Q: What does r²SCAN give for the (101) facet of Sc₄CSb₂ (#139) (terminated by Sc over ScC and, on the other side, terminated by Sb over Sc)?
A: The averaged surface energy E_surf is 1.23 J/m² and the average isotropic surface stress (positive = tensile) is 1.2 N/m.

Task: estimate the r²SCAN result for the (11-21) surface of Zr3Pd2PtIn3 (P-62m) (ending in half a plane of Pt over In).
Answer: workfunction 4.33 eV

Task: estimate the r2SCAN with HSE06 band edges result for Al on Be's site in BeCN2 (I-42d).
Answer: trap level E_t − E_v (1+/1-) 3.71 eV, trap depth E_c − E_t (1+/1-) 2.10 eV, trap level E_t − E_v (1-/3-) 4.97 eV and trap depth E_c − E_t (1-/3-) 0.84 eV

Q: What does r2SCAN with HSE06 band edges give for In_{C} in Si₂(CN₂)N₂ (#41) (remark: further charges may be stable)?
A: The number of unpaired spins in charge state +2 is 1, the number of unpaired spins in charge state 0 is 1 and the number of unpaired spins in charge state -1 is 0.00.